| compound | space group | system | method | remark | vF (Fermi-surface average) [×10⁵ m/s] |
|---|---|---|---|---|---|
| MgAuGa | P-62m | r2SCAN structure | r2SCAN+SOC | - | 9.73 |
| Hf3Te2 | I4/mmm | r2SCAN structure | LAK | without dispersion, so weakly bound layers or chains may lie too far apart | 5.25 |
| LiCaGe2 | Pnma | r2SCAN structure, axes b < a < c | LAK | - | 4.65 |
| LaNi5P3 | Cmcm | r2SCAN structure, axes a < c < b | HSE06 hybrid DFT | - | 3.68 |
| LiB | P63/mmc | r2SCAN structure | HSE06 hybrid DFT | the lattice has imaginary phonons at 295 K in one or more functionals | 9.45 |
| Pd3In | Pm-3m | r2SCAN structure | r2SCAN+SOC | - | 5.61 |
| CsHg2 | Imma | r2SCAN structure, axes a < b < c | LAK | - | 4.58 |
| Rh3Tl2S2 | R-3m | r2SCAN structure | GGA-PBEsol | - | 3.13 |
| Pt3Al | P4/mbm | r2SCAN structure | GGA-PBEsol | - | 3.99 |
| rock-salt tin antimonide | Fm-3m | r2SCAN structure | r2SCAN meta-GGA | without dispersion, so weakly bound layers or chains may lie too far apart | 15.2 |
| Li2AgSn2 | I41/amd | r2SCAN structure | HSE06 hybrid DFT | - | 9.82 |
| MgCu2 | Fd-3m | r2SCAN structure | HSE06 hybrid DFT | - | 12.1 |